When Ca2Rh4CuSb3 (space group P-4m2) is calculated with DFT-r2SCAN, the shear modulus is 29.4 GPa, the Young's modulus is 81.3 GPa, the Poisson ratio is 0.38, the density is 7.66 g/cm³, the hydrostatic bulk modulus is 111 GPa and the universal anisotropy index is 0.46. When Fr5HCl4 (space group Immm, No. 71) is calculated with DFT-HSE06, the calculated band gap is 3.65 eV. When Cs3CeAc3Te8 (space group R-3m, No. 166) is calculated with r²SCAN+rVV10, the formation energy is -1.66 eV/atom. We ran r²SCAN+rVV10 on CeH2Cl6 (space group C2/c, No. 15) and found that its energy above hull is 48 meV/atom, its cohesive energy is 3.39 eV/atom and its density is 2.70 g/cm³. When BaPaO3 (space group Pm-3m) is calculated with DFT-r2SCAN, the formation energy is -3.45 eV/atom. We ran r²SCAN+rVV10 on SmTbBr3 (space group C2/m, No. 12) (remark: 4f levels left out) and found that its energy above hull is 0.0 meV/atom and its density is 6.05 g/cm³. When Lu5Y11O24 (space group P1, No. 1) is calculated with DFT-r2SCAN, the distance to the next valence band is 0.00 eV. When ScCo4In (space group F-43m, No. 216) is calculated with DFT-r2SCAN, the magnetisation is 0.90 T and the spin polarisation at Fermi level is -60 %. We ran DFT-r2SCAN on CaIrP (space group P2_13, No. 198) and found that its colour CIELAB (L*) is 77, its colour CIELAB (a*) is -6, its colour CIELAB (b*) is 0.00 and its colour CIELAB (C*) is 6. When L12 Pt3Zn (space group Pm-3m) is calculated with DFT-r2SCAN, the wavelength (dip in reflectance) is 630 nm and the reflectance (dip in reflectance) is 62 %. We ran r²SCAN + SOC on barium tellurite (space group P2_1, No. 4) and found that its valence spin splitting is 3 meV, its conduction spin splitting is 21 meV and its conduction spin splitting coefficient α is 0.23 eV Å. We ran DFT-r2SCAN on Sr2AgIn12 (space group P4/nbm, No. 125) and found that its nearest neighbours (In–In) is 2.81 Å, its nearest neighbours (Ag–In) is 2.87 Å and its nearest neighbours (Sr–In) is 3.60 Å. When CsLuCuSe3 (space group P2_1/m, No. 11) is calculated with r²SCAN+rVV10, the states at the Fermi level is 0.55 per eV per atom. We ran DFT-r2SCAN on MgAg2Ga (space group P4/mmm, No. 123) and found that its wavelength (dip in reflectance) is 510 nm and its reflectance (dip in reflectance) is 67 %. We ran DFT-r2SCAN on Hf2ZrFe9 (space group R-3m, No. 166) and found that its states at Fermi level with spin-orbit coupling is 0.41 per eV per atom and its cohesive energy with spin-orbit coupling is 5.08 eV/atom. We ran DFT-r2SCAN on Rb2O2H2SeCl4 (space group Cmc2_1, No. 36) and found that its electron density of states mass is 2.9 m_e, its effective density of conduction states at 300 K is 1.3e+20 per cm³, its distance to the next conduction band is 0.00 eV, its hole mass is 2.2 m_e, its hole density of states mass is 2.5 m_e and its effective density of valence states at 300 K is 9.9e+19 per cm³. We ran DFT-r2SCAN on Li7Pb2 (space group P-3m1) and found that its nearest neighbours (Li–Li) is 2.75 Å and its nearest neighbours (Li–Pb) is 2.82 Å. We ran DFT-r2SCAN on caesium trivanadate (space group P2_1/m, No. 11) and found that its bulk over shear modulus is 1.89, its longitudinal sound speed is 3.73 km/s, its transverse sound speed is 2.08 km/s, its mean sound speed is 2.31 km/s, its Debye temperature is 281 K and its minimum lattice thermal conductivity is 0.73 W/(m K). When CaIr3Si2 (space group Imma, No. 74) is calculated with DFT-r2SCAN, the states at Fermi level with spin-orbit coupling is 0.33 per eV per atom and the cohesive energy with spin-orbit coupling is 5.95 eV/atom. When RbBeF3 (space group P2_12_12_1, No. 19) is calculated with DFT-r2SCAN, the r2SCAN gap without the coupling is 7.74 eV. When Cu2FeGeS4 (space group I-42m, No. 121) is calculated with GW (G0W0@r²SCAN), the calculated band gap is 1.20 eV. When Ba2CaAu4Sn3 (space group P-4m2) is calculated with DFT-r2SCAN, the mean Bader basin volume (Ba) is 28.0 Å³, the mean Bader basin volume (Ca) is 14.7 Å³, the mean Bader basin volume (Au) is 30.3 Å³ and the mean Bader basin volume (Sn) is 26.4 Å³. When Sc5SnSi2 (space group I4/mcm, No. 140) is calculated with DFT-r2SCAN, the states at the Fermi level is 0.94 per eV per atom. When Fr2TlAlCl6 (space group Fm-3m, No. 225) is calculated with r²SCAN+rVV10, the volume is 30.7 Å³/atom.